Compound & Space group & System & Theory & Remark & Maximum zone-center phonon frequency (no LO-TO splitting) [cm^-1] \\
\hline
CdHgZnTe3 & Cm & - & Stillinger-Weber (force field) & without LO-TO splitting & 259 \\
Ga$_{2}$AlP$_{2}$As & Imm2 & - & r²SCAN & without LO-TO splitting & 434 \\
Na$_{2}$LiInBr$_{2}$Cl$_{4}$ & P1 & uniaxial ε_[100] = +1.6%, ε$_{⊥}$ = 0 & r²SCAN & without LO-TO splitting & 265 \\
CuCd$_{2}$GaSe$_{4}$ & I-4 & (110) biaxial strain, ε = -3.6% & HSE06 & without LO-TO splitting & 257 \\
Mo$_{2}$Al & Fmmm & - & EAM (force field) & doubtful: it relaxed to a cell whose proportions differ from the given one's by over 8%; without LO-TO splitting & 250 \\
Co2NiAl & P4/mmm & at 12 GPa & MACE-MPA-0 (machine-learned potential) & doubtful: it relaxed to a cell whose proportions differ from the given one's by over 8%; without LO-TO splitting & 359 \\
PtGaAgZn & P4mm & - & PBEsol & without LO-TO splitting & 190 \\
LiRuCl$_{6}$ & R-3 & - & HSE06 & not the ground state; without LO-TO splitting & 359 \\
FrLuSe$_{2}$ & R-3m & (10-10) biaxial strain, ε = +0.8% & PBEsol & without LO-TO splitting & 166 \\
GaAlAsSb & Pmm2 & (001) biaxial strain, ε = -1% & r²SCAN & without LO-TO splitting & 355 \\
In$_{4}$NAs$_{3}$ & P3m1 & - & r²SCAN & without LO-TO splitting & 501 \\
Ga$_{6}$AlP$_{5}$As$_{2}$ & R3m & - & r²SCAN & without LO-TO splitting & 451 \\
Ca$_{5}$Sb$_{2}$OTe & P4/mmm & - & r²SCAN & without LO-TO splitting & 361 \\
NiPdSn & I4/mmm & - & PBEsol & without LO-TO splitting & 225 \\
MoCo$_{2}$ & Cmcm & under an applied pressure of 5 GPa & MACE-MPA-0 (machine-learned potential) & without LO-TO splitting & 225 \\
OF$_{2}$ (oxygen difluoride) & I4$_{1}$/amd & - & HSE06+D3 & without LO-TO splitting & 1063 \\
BaHfBi$_{2}$ & R-3m & (0001) biaxial strain, ε = +1% & r²SCAN & without LO-TO splitting & 122 \\
NaRbK2OI2 & I4mm & - & PET-MAD-S 1.6 (machine-learned potential) & without LO-TO splitting & 361 \\
ZnSnSeO$_{6}$ & P312 & with the lattice vectors of CdSnSeO$_{6}$ & r²SCAN & without LO-TO splitting & 631 \\
Pd$_{3}$Zn$_{2}$Al & Cmmm & with the lattice vectors of Cu$_{3}$Zn$_{2}$Al & PET-OMat-S (machine-learned potential) & without LO-TO splitting & 338 \\
InBSb2 & P-4m2 & - & PBEsol & without LO-TO splitting & 494 \\
BaYPd$_{2}$Al$_{4}$ & Amm2 & - & HSE06 & without LO-TO splitting & 323 \\
HfTa$_{2}$S$_{4}$Se$_{2}$ & P-3m1 & - & r2SCAN+rVV10 & without LO-TO splitting & 357 \\
TaRhNiMn & I-4m2 & - & MACE-MPA-0 (machine-learned potential) & not the ground state; without LO-TO splitting & 224 \\
Bi$_{4}$As$_{2}$Se$_{3}$ & P-3m1 & - & rVV10 & without LO-TO splitting & 163 \\
TaPtGa & P6$_{3}$/mmc & - & LDA & without LO-TO splitting & 245 \\
W2MoSi2C5 & P3m1 & - & r²SCAN & without LO-TO splitting & 778 \\
ZrTiNi & P4/nmm & - & HSE03 & without LO-TO splitting & 305 \\
La$_{3}$TaO$_{7}$ & Cmcm & with the lattice vectors of Y$_{3}$TaO$_{7}$ & PBEsol & without LO-TO splitting & 934 \\
Cs$_{2}$NaIrCl$_{6}$ & Fm-3m & ε_[110] = +1.6%, uniaxial & r²SCAN & without LO-TO splitting & 325 \\
Cd$_{3}$ZnS$_{3}$Te & Pm & - & PBEsol & without LO-TO splitting & 302 \\
Ba$_{2}$AuP & R3m & - & r²SCAN & without LO-TO splitting & 205 \\